Compound, Space group, System, Theory, Remark, Result
Zn17Y2, R-3m, r2SCAN lattice parameters and atomic positions, r²SCAN + Boltzmann transport with a constant relaxation time, this method missed its lab check on Hall coefficients for a constant mean free path; the mean Hall coefficient's sign depends on the scattering that is assumed; may not be converged, ordinary weak-field Hall coefficient at 295 K (negative if electron-like) (field along a) -1.37 ×10⁻¹⁰ m³/C; ordinary weak-field Hall coefficient at 295 K (negative if electron-like) (field along c) 0.805 ×10⁻¹⁰ m³/C; ordinary weak-field Hall coefficient at 295 K (negative if electron-like) (averaged over directions) -0.645 ×10⁻¹⁰ m³/C
SnTi2C MAX phase, P63/mmc, r2SCAN lattice parameters and atomic positions, r²SCAN + Boltzmann transport with a constant relaxation time, this method missed its lab check on Hall coefficients for a constant mean free path; so anisotropic that a polycrystal's value can lie far from the mean, ordinary weak-field Hall coefficient at 295 K (negative if electron-like) (field along a) -4.01 ×10⁻¹⁰ m³/C; ordinary weak-field Hall coefficient at 295 K (negative if electron-like) (field along c) -1.26 ×10⁻¹⁰ m³/C; ordinary weak-field Hall coefficient at 295 K (negative if electron-like) (averaged over directions) -3.09 ×10⁻¹⁰ m³/C
TiP, P63/mmc, r2SCAN lattice parameters and atomic positions, HSE06 + Boltzmann transport with a constant mean free path, the same calculation in r2SCAN missed its lab check; the mean Hall coefficient's sign depends on the scattering that is assumed, ordinary weak-field Hall coefficient at 295 K (negative if electron-like) (field along a) -0.123 ×10⁻¹⁰ m³/C; ordinary weak-field Hall coefficient at 295 K (negative if electron-like) (field along c) -3.77 ×10⁻¹⁰ m³/C; ordinary weak-field Hall coefficient at 295 K (negative if electron-like) (averaged over directions) -1.34 ×10⁻¹⁰ m³/C
Au2BaSb2, P21/m, "r2SCAN-relaxed structure, b < a < c", r²SCAN + Boltzmann transport with a constant relaxation time, "this method missed its lab check on Hall coefficients for a constant mean free path; without dispersion, so weakly bound layers or chains may lie too far apart; so anisotropic that a polycrystal's value can lie far from the mean", ordinary weak-field Hall coefficient at 295 K (negative if electron-like) (averaged over directions) 5.34 ×10⁻¹⁰ m³/C
V3Ga2N, P4132, r2SCAN structure, HSE06 + Boltzmann transport with a constant mean free path, "the same calculation in r2SCAN missed its lab check; a lower, magnetic state may exist; the mean Hall coefficient's sign depends on the scattering that is assumed", ordinary weak-field Hall coefficient at 295 K (negative if electron-like) 11.0 ×10⁻¹⁰ m³/C
NiTiGe, Pnma, "r2SCAN-relaxed structure, b < a < c", LAK + Boltzmann transport with a constant mean free path, the same calculation in r2SCAN missed its lab check; so anisotropic that a polycrystal's value can lie far from the mean, ordinary weak-field Hall coefficient at 295 K (negative if electron-like) (field along a) -152 ×10⁻¹⁰ m³/C; ordinary weak-field Hall coefficient at 295 K (negative if electron-like) (field along b) 54.2 ×10⁻¹⁰ m³/C; ordinary weak-field Hall coefficient at 295 K (negative if electron-like) (field along c) 67.9 ×10⁻¹⁰ m³/C; ordinary weak-field Hall coefficient at 295 K (negative if electron-like) (averaged over directions) -10.0 ×10⁻¹⁰ m³/C
RhSc3C4, C2/m, "r2SCAN cell and atomic positions, with b > a > c", r²SCAN + spin-orbit coupling + Boltzmann transport with a constant mean free path, the same calculation in r2SCAN missed its lab check; so anisotropic that a polycrystal's value can lie far from the mean, ordinary weak-field Hall coefficient at 295 K (negative if electron-like) (averaged over directions) 13.0 ×10⁻¹⁰ m³/C
Cd2Ba3Sb4, C2/m, "relaxed using the r2SCAN functional, b the shortest axis and a the longest", r²SCAN + spin-orbit coupling + Boltzmann transport with a constant relaxation time, "the same calculation in r2SCAN missed its lab check on Hall coefficients for a constant mean free path; without dispersion, so weakly bound layers or chains may lie too far apart; its Fermi surface is small, so slight doping could change this greatly; so anisotropic that a polycrystal's value can lie far from the mean", ordinary weak-field Hall coefficient at 295 K (negative if electron-like) (averaged over directions) 74.5 ×10⁻¹⁰ m³/C
SrRh6As4, P-6m2, r2SCAN structure, r²SCAN + Boltzmann transport with a constant relaxation time, this method missed its lab check on Hall coefficients for a constant mean free path; a component's sign depends on the scattering that is assumed, ordinary weak-field Hall coefficient at 295 K (negative if electron-like) (field along a) -1.69 ×10⁻¹⁰ m³/C; ordinary weak-field Hall coefficient at 295 K (negative if electron-like) (field along c) 0.710 ×10⁻¹⁰ m³/C; ordinary weak-field Hall coefficient at 295 K (negative if electron-like) (averaged over directions) -0.893 ×10⁻¹⁰ m³/C
InPdLu, P-62m, r2SCAN lattice parameters and atomic positions, PBEsol + Boltzmann transport with a constant relaxation time, the same calculation in r2SCAN missed its lab check on Hall coefficients for a constant mean free path; the mean Hall coefficient's sign depends on the scattering that is assumed; so anisotropic that a polycrystal's value can lie far from the mean, ordinary weak-field Hall coefficient at 295 K (negative if electron-like) (field along a) 1.94 ×10⁻¹⁰ m³/C; ordinary weak-field Hall coefficient at 295 K (negative if electron-like) (field along c) 5.61 ×10⁻¹⁰ m³/C; ordinary weak-field Hall coefficient at 295 K (negative if electron-like) (averaged over directions) 3.17 ×10⁻¹⁰ m³/C
LaGa2, P6/mmm, r2SCAN structure, LAK + Boltzmann transport with a constant mean free path, the same calculation in r2SCAN missed its lab check; the lattice has imaginary phonons at 295 K in one or more functionals; a component's sign depends on the scattering that is assumed, ordinary weak-field Hall coefficient at 295 K (negative if electron-like) (field along a) 0.761 ×10⁻¹⁰ m³/C; ordinary weak-field Hall coefficient at 295 K (negative if electron-like) (field along c) -0.815 ×10⁻¹⁰ m³/C; ordinary weak-field Hall coefficient at 295 K (negative if electron-like) (averaged over directions) 0.236 ×10⁻¹⁰ m³/C
Na3B20, Cmmm, "r2SCAN cell and atomic positions, with b > a > c", LAK + Boltzmann transport with a constant relaxation time, the same calculation in r2SCAN missed its lab check on Hall coefficients for a constant mean free path; a component's sign depends on the scattering that is assumed; so anisotropic that a polycrystal's value can lie far from the mean, ordinary weak-field Hall coefficient at 295 K (negative if electron-like) (field along a) 23.0 ×10⁻¹⁰ m³/C; ordinary weak-field Hall coefficient at 295 K (negative if electron-like) (field along b) 5.17 ×10⁻¹⁰ m³/C; ordinary weak-field Hall coefficient at 295 K (negative if electron-like) (field along c) 12.1 ×10⁻¹⁰ m³/C; ordinary weak-field Hall coefficient at 295 K (negative if electron-like) (averaged over directions) 13.4 ×10⁻¹⁰ m³/C
Y3AlC, Pm-3m, r2SCAN structure, r²SCAN + spin-orbit coupling + Boltzmann transport with a constant mean free path, "the same calculation in r2SCAN missed its lab check; its Fermi surface is small, so slight doping could change this greatly", ordinary weak-field Hall coefficient at 295 K (negative if electron-like) -140 ×10⁻¹⁰ m³/C
C14 SrMg2, P63/mmc, r2SCAN structure, r²SCAN + Boltzmann transport with a constant relaxation time, this method missed its lab check on Hall coefficients for a constant mean free path, ordinary weak-field Hall coefficient at 295 K (negative if electron-like) (field along a) 8.83 ×10⁻¹⁰ m³/C; ordinary weak-field Hall coefficient at 295 K (negative if electron-like) (field along c) 3.69 ×10⁻¹⁰ m³/C; ordinary weak-field Hall coefficient at 295 K (negative if electron-like) (averaged over directions) 7.12 ×10⁻¹⁰ m³/C
hexagonal Pd2Si, -, r2SCAN lattice parameters and atomic positions, HSE06 + Boltzmann transport with a constant mean free path, the same calculation in r2SCAN missed its lab check; the mean Hall coefficient's sign depends on the scattering that is assumed, ordinary weak-field Hall coefficient at 295 K (negative if electron-like) (field along a) 5.74 ×10⁻¹⁰ m³/C; ordinary weak-field Hall coefficient at 295 K (negative if electron-like) (field along c) -5.40 ×10⁻¹⁰ m³/C; ordinary weak-field Hall coefficient at 295 K (negative if electron-like) (averaged over directions) 2.02 ×10⁻¹⁰ m³/C
hexagonal VB2, -, r2SCAN lattice parameters and atomic positions, PBEsol + Boltzmann transport with a constant relaxation time, the same calculation in r2SCAN missed its lab check on Hall coefficients for a constant mean free path, ordinary weak-field Hall coefficient at 295 K (negative if electron-like) (field along a) -1.05 ×10⁻¹⁰ m³/C; ordinary weak-field Hall coefficient at 295 K (negative if electron-like) (field along c) -1.02 ×10⁻¹⁰ m³/C; ordinary weak-field Hall coefficient at 295 K (negative if electron-like) (averaged over directions) -1.04 ×10⁻¹⁰ m³/C
HP-SnPtLa, -, r2SCAN lattice parameters and atomic positions, r²SCAN + spin-orbit coupling + Boltzmann transport with a constant mean free path, the same calculation in r2SCAN missed its lab check; the mean Hall coefficient's sign depends on the scattering that is assumed; so anisotropic that a polycrystal's value can lie far from the mean, ordinary weak-field Hall coefficient at 295 K (negative if electron-like) (field along a) -2.79 ×10⁻¹⁰ m³/C; ordinary weak-field Hall coefficient at 295 K (negative if electron-like) (field along c) -14.8 ×10⁻¹⁰ m³/C; ordinary weak-field Hall coefficient at 295 K (negative if electron-like) (averaged over directions) -6.79 ×10⁻¹⁰ m³/C
Os2BaP2, I4/mmm, r2SCAN lattice parameters and atomic positions, r²SCAN + spin-orbit coupling + Boltzmann transport with a constant mean free path, the same calculation in r2SCAN missed its lab check; so anisotropic that a polycrystal's value can lie far from the mean, ordinary weak-field Hall coefficient at 295 K (negative if electron-like) (field along a) 2.82 ×10⁻¹⁰ m³/C; ordinary weak-field Hall coefficient at 295 K (negative if electron-like) (field along c) -0.704 ×10⁻¹⁰ m³/C; ordinary weak-field Hall coefficient at 295 K (negative if electron-like) (averaged over directions) 1.65 ×10⁻¹⁰ m³/C
Pt2Ga, Pmma, "r2SCAN structure, axes b < c < a", PBEsol + Boltzmann transport with a constant relaxation time, the same calculation in r2SCAN missed its lab check on Hall coefficients for a constant mean free path, ordinary weak-field Hall coefficient at 295 K (negative if electron-like) (field along a) -27.5 ×10⁻¹⁰ m³/C; ordinary weak-field Hall coefficient at 295 K (negative if electron-like) (field along b) -30.6 ×10⁻¹⁰ m³/C; ordinary weak-field Hall coefficient at 295 K (negative if electron-like) (field along c) 6.83 ×10⁻¹⁰ m³/C; ordinary weak-field Hall coefficient at 295 K (negative if electron-like) (averaged over directions) -17.1 ×10⁻¹⁰ m³/C
rocksalt ZrN, -, -, r²SCAN + Boltzmann transport with electron-phonon scattering, this method missed its lab check on Hall coefficients for a constant mean free path; the phonons aren't converged, ordinary weak-field Hall coefficient at 295 K (negative if electron-like) -1.38 ×10⁻¹⁰ m³/C; phonon-limited Hall mobility at 295 K 9.7 cm²/(V s)
Pt4La3, R-3, r2SCAN lattice parameters and atomic positions, r²SCAN + Boltzmann transport with a constant mean free path, "this method missed its lab check; the mean Hall coefficient's sign depends on the scattering that is assumed; the bands' parts of the mean Hall coefficient nearly cancel, so unequal scattering could change even its sign", ordinary weak-field Hall coefficient at 295 K (negative if electron-like) (field along a) -5.06 ×10⁻¹⁰ m³/C; ordinary weak-field Hall coefficient at 295 K (negative if electron-like) (field along c) 7.83 ×10⁻¹⁰ m³/C; ordinary weak-field Hall coefficient at 295 K (negative if electron-like) (averaged over directions) -0.766 ×10⁻¹⁰ m³/C
Nb4N5, I4/m, r2SCAN structure, LAK + Boltzmann transport with a constant mean free path, the same calculation in r2SCAN missed its lab check; so anisotropic that a polycrystal's value can lie far from the mean, ordinary weak-field Hall coefficient at 295 K (negative if electron-like) (field along a) -2.44 ×10⁻¹⁰ m³/C; ordinary weak-field Hall coefficient at 295 K (negative if electron-like) (field along c) -12.3 ×10⁻¹⁰ m³/C; ordinary weak-field Hall coefficient at 295 K (negative if electron-like) (averaged over directions) -5.74 ×10⁻¹⁰ m³/C
antifluorite Ir2P, -, r2SCAN lattice parameters and atomic positions, LAK + Boltzmann transport with a constant relaxation time, the same calculation in r2SCAN missed its lab check on Hall coefficients for a constant mean free path; the lattice has imaginary phonons at 295 K in one or more functionals, ordinary weak-field Hall coefficient at 295 K (negative if electron-like) 1.52 ×10⁻¹⁰ m³/C
enargite-type Cu3SbS4, -, "r2SCAN-relaxed structure, c < b < a", LAK + Boltzmann transport with a constant mean free path, "the same calculation in r2SCAN missed its lab check; its Fermi surface is small, so slight doping could change this greatly; it has a gap, or nearly one, in some functional, so may be no metal", ordinary weak-field Hall coefficient at 295 K (negative if electron-like) (field along a) -7390 ×10⁻¹⁰ m³/C; ordinary weak-field Hall coefficient at 295 K (negative if electron-like) (field along b) -6270 ×10⁻¹⁰ m³/C; ordinary weak-field Hall coefficient at 295 K (negative if electron-like) (field along c) -7990 ×10⁻¹⁰ m³/C; ordinary weak-field Hall coefficient at 295 K (negative if electron-like) (averaged over directions) -7220 ×10⁻¹⁰ m³/C